[DFT (r2SCAN)] ScPdZn4 [F-43m, no. 216], neutral antisite Pd on the Sc sublattice (Pd_{Sc}), periodic cell with 24 atoms (remark: doubtful): density of states within about 0.4 eV of the Fermi level = 0.402 states/eV per atom
[DFT-PBEsol] CuBi, sheet: density of states within about 0.4 eV of the Fermi level = 0.339 states/eV per atom
[DFT-PBEsol] La3Pd2CuAl3 [P31m, no. 157], Gd at the La position (Gd_{La}), 1 out of 9: density of states within about 0.4 eV of the Fermi level = 0.562 states/eV per atom, spin polarisation near the Fermi level = -1.96 %, net spin moment of the cell = 7.062 μB, largest spin moment on one atom = 7.001 μB
[DFT (r2SCAN)] HfTiN [P3m1, no. 156], neutral Hf vacancy defect (v_{Hf}), periodic cell with 27 atoms: density of states within about 0.4 eV of the Fermi level = 0.700 states/eV per atom
[DFT (r2SCAN)] MgPtAgGa [F-43m, no. 216], In at the Mg position (In_{Mg}), 1 out of 8: density of states within about 0.4 eV of the Fermi level = 0.305 states/eV per atom
[DFT (LDA)] Mn8InCo15Si8 [F-43m, no. 216]: density of states within about 0.4 eV of the Fermi level = 0.598 states/eV per atom, spin polarisation near the Fermi level = -0.86 %, largest spin moment on one atom = 2.959 μB
[r2SCAN+rVV10] Ba3Fe2BiO9 [P-3m1, no. 164]: density of states within about 0.4 eV of the Fermi level = 0.128 states/eV per atom, spin polarisation near the Fermi level = 28.68 %, largest spin moment on one atom = 3.698 μB
[r2SCAN+SOC] V3WMo4 [P4/mmm, no. 123]: density of states within about 0.4 eV of the Fermi level = 0.607 states/eV per atom
[DFT (LDA)] TiWSi4 [C2/m]: density of states within about 0.4 eV of the Fermi level = 0.442 states/eV per atom
[DFT (r2SCAN)] Ra2VNbO6 [I4/mmm], La substituting for Ra, 1 in 6 (remark: not the ground state): density of states within about 0.4 eV of the Fermi level = 0.170 states/eV per atom, spin polarisation near the Fermi level = 97.34 %, net spin moment of the cell = 7 μB, largest spin moment on one atom = 2.066 μB
[DFT (r2SCAN)] VRh5 [Amm2, no. 38]: density of states within about 0.4 eV of the Fermi level = 1.099 states/eV per atom
[DFT (r2SCAN)] Heusler ScPd2In [Fm-3m], Au substituting for Pd, 1 in 16: density of states within about 0.4 eV of the Fermi level = 0.482 states/eV per atom
[DFT (LDA)] Ti8O15 [P-1, no. 2], F at the O position (F_{O}) (site 14 of 15), 1 out of 30: density of states within about 0.4 eV of the Fermi level = 0.537 states/eV per atom, net spin moment of the cell = 0.002 μB, largest spin moment on one atom = 0.001 μB
[DFT-PBEsol] NaTi15Al8N8 [P3m1, no. 156]: density of states within about 0.4 eV of the Fermi level = 0.434 states/eV per atom
[hybrid DFT (HSE06)] α-Co2Si, Au at the Co position (Au_{Co}) (site 2 of 2), 1 out of 16: density of states within about 0.4 eV of the Fermi level = 0.260 states/eV per atom, spin polarisation near the Fermi level = -5.58 %, net spin moment of the cell = 14.57 μB, largest spin moment on one atom = 1.603 μB
[DFT (r2SCAN)] FeCo2InN [P2/m, no. 10], Al at the Co position (Al_{Co}), 1 out of 12: density of states within about 0.4 eV of the Fermi level = 0.455 states/eV per atom, spin polarisation near the Fermi level = -45.75 %, net spin moment of the cell = 24.06 μB, largest spin moment on one atom = 2.317 μB
[hybrid DFT (HSE06)] Ag17Cu3 [P1] (remark: doubtful): density of states within about 0.4 eV of the Fermi level = 0.213 states/eV per atom
[hybrid DFT (HSE06)] CoRh2Se4 [Fd-3m]: density of states within about 0.4 eV of the Fermi level = 0.519 states/eV per atom
[DFT-PBEsol] Ca2Au3InAl4 [P-4m2], Ge substituting for In, 1 in 4: density of states within about 0.4 eV of the Fermi level = 0.398 states/eV per atom
[DFT-PBEsol] CaPd2Ag4 [I4/mmm], neutral Ag-on-Pd antisite, 28-atom cell: density of states within about 0.4 eV of the Fermi level = 0.328 states/eV per atom
[DFT-PBEsol] ordered Hf2.5Ti2.5Ge3 [Amm2, no. 38]: density of states within about 0.4 eV of the Fermi level = 0.600 states/eV per atom
[BEEF-vdW] SrNiSi2 [R3m], neutral H interstitial, 32-atom cell: density of states within about 0.4 eV of the Fermi level = 0.293 states/eV per atom
[TPSS] Pd7Ge [Fm-3m, no. 225]: density of states within about 0.4 eV of the Fermi level = 1.128 states/eV per atom
[rVV10] NbWS3Te [Pmm2, no. 25], Fe at the W position (Fe_{W}) (6-fold site), 12.5% Fe-doped (remark: doubtful: the cells may differ in a second way, such as a distortion that only some of them made, so their differences needn't come from the stated change): density of states within about 0.4 eV of the Fermi level = 0.408 states/eV per atom